DFT results

Crystal & Case & Method & Remark & net Mo atom uptake per ALD cycle at 100 °C [atoms/nm²] \\
\hline
thermal ALD cycle MoO$_2$Cl$_2$ / purge / Si$_2$H$_6$ / purge for Mo on Mo(110) & doses: 10 Pa for 2 s then 100 Pa for 10 s, with 5 s purges & a mean-field microkinetic model on optB88-vdW//rev-vdW-DF2 (worse than guessing on published processes) & this model missed its lab check; some by-products' volatility is assumed; saturation is unsure, as dense layers rebuild the surface; no growth of Mo, with solid SiO2 favoured; that may be false, as this functional puts deposition too far uphill; not yet steady & 0.00 \\